{"compound": "a-(In2O3)0.399(HfO2)0.35(ZnO)0.252", "method": "r2SCAN+rVV10", "remark": "a learned potential made the glass", "specific mass [g/cc]": 7.38}